First-principles data

Formula	Symmetry	Theory	Result
Bi2PdTi4	I4/mcm	r2SCAN	titanium 3d density of states at the Fermi energy per eV per titanium atom 0.93; palladium 4d density of states at the Fermi energy per eV per palladium atom 0.19; bismuth 6s density of states at the Fermi energy per eV per bismuth atom 0.005; bismuth 6p density of states at the Fermi energy per eV per bismuth atom 0.15
Ce6GeMg23	Fm-3m	r2SCAN	cerium 5d density of states at the Fermi energy per eV per cerium atom 1.36; cerium 4f density of states at the Fermi energy per eV per cerium atom 0.38; germanium 4s density of states at the Fermi energy per eV per germanium atom 0.012; germanium 4p density of states at the Fermi energy per eV per germanium atom 0.13
GaInSc4Zn2	R-3m	r2SCAN	scandium 3d density of states at the Fermi energy per eV per scandium atom 1.17; zinc 3d density of states at the Fermi energy per eV per zinc atom 0.017; indium 5s density of states at the Fermi energy per eV per indium atom 0.014; indium 5p density of states at the Fermi energy per eV per indium atom 0.073; gallium 4s density of states at the Fermi energy per eV per gallium atom 0.015; gallium 4p density of states at the Fermi energy per eV per gallium atom 0.063
CuHfZn2	F-43m	r2SCAN	hafnium 5d density of states at the Fermi energy per eV per hafnium atom 0.70; copper 3d density of states at the Fermi energy per eV per copper atom 0.091; zinc 3d density of states at the Fermi energy per eV per zinc atom 0.012
PbPdPr	P-62m	r2SCAN	praseodymium 5d density of states at the Fermi energy per eV per praseodymium atom 0.50; palladium 4d density of states at the Fermi energy per eV per palladium atom 0.13; lead 6s density of states at the Fermi energy per eV per lead atom 0.031; lead 6p density of states at the Fermi energy per eV per lead atom 0.28
Sn2Sr2Zn	C2/m	r2SCAN	strontium 4d density of states at the Fermi energy per eV per strontium atom 0.083; zinc 3d density of states at the Fermi energy per eV per zinc atom 0.002; tin 5s density of states at the Fermi energy per eV per tin atom 0.012; tin 5p density of states at the Fermi energy per eV per tin atom 0.080
La3MgZn	Cmcm	r2SCAN	lanthanum 5d density of states at the Fermi energy per eV per lanthanum atom 1.01; lanthanum 4f density of states at the Fermi energy per eV per lanthanum atom 0.11; zinc 3d density of states at the Fermi energy per eV per zinc atom 0.011
Cr2Mn7Zr3	R-3m	r2SCAN	zirconium 4d density of states at the Fermi energy per eV per zirconium atom 0.80; chromium 3d density of states at the Fermi energy per eV per chromium atom 0.58; manganese 3d density of states at the Fermi energy per eV per manganese atom 0.53
GaS8Zr4	R-3m	r2SCAN+rVV10	gallium 4s density of states at the Fermi energy per eV per gallium atom 0.083; gallium 4p density of states at the Fermi energy per eV per gallium atom 0.017; zirconium 4d density of states at the Fermi energy per eV per zirconium atom 0.70; sulfur 3p density of states at the Fermi energy per eV per sulfur atom 0.091
Ca2Ir7Al12	P-6	r2SCAN	calcium 3d density of states at the Fermi energy per eV per calcium atom 0.23; iridium 5d density of states at the Fermi energy per eV per iridium atom 0.32; aluminum 3p density of states at the Fermi energy per eV per aluminum atom 0.25
Ca2FeRhO6	P21/c	r2SCAN+U	calcium 3d density of states at the Fermi energy per eV per calcium atom 0.024; iron 3d density of states at the Fermi energy per eV per iron atom 0.057; rhodium 4d density of states at the Fermi energy per eV per rhodium atom 0.93; oxygen 2p density of states at the Fermi energy per eV per oxygen atom 0.16
americium phosphide (AmP)	Fm-3m	r2SCAN	americium 6d density of states at the Fermi energy per eV per americium atom 0.37; americium 5f density of states at the Fermi energy per eV per americium atom 1.86; phosphorus 3p density of states at the Fermi energy per eV per phosphorus atom 0.25
Fe3RuSc2	P6_3/mmc	r2SCAN	scandium 3d density of states at the Fermi energy per eV per scandium atom 0.30; iron 3d density of states at the Fermi energy per eV per iron atom 0.34; ruthenium 4d density of states at the Fermi energy per eV per ruthenium atom 0.34
Ag2La6NO	P2_1/c	r2SCAN+rVV10	lanthanum 5d density of states at the Fermi energy per eV per lanthanum atom 0.88; lanthanum 4f density of states at the Fermi energy per eV per lanthanum atom 0.071; silver 4d density of states at the Fermi energy per eV per silver atom 0.090; oxygen 2p density of states at the Fermi energy per eV per oxygen atom 0.022; nitrogen 2p density of states at the Fermi energy per eV per nitrogen atom 0.044
Hf3Ni12Ta	P4/mmm	r2SCAN	hafnium 5d density of states at the Fermi energy per eV per hafnium atom 0.37; tantalum 5d density of states at the Fermi energy per eV per tantalum atom 2.46; nickel 3d density of states at the Fermi energy per eV per nickel atom 0.42
GaTmZn	P6_3/mmc	r2SCAN	thulium 5d density of states at the Fermi energy per eV per thulium atom 0.76; zinc 3d density of states at the Fermi energy per eV per zinc atom 0.017; gallium 4s density of states at the Fermi energy per eV per gallium atom 0.007; gallium 4p density of states at the Fermi energy per eV per gallium atom 0.23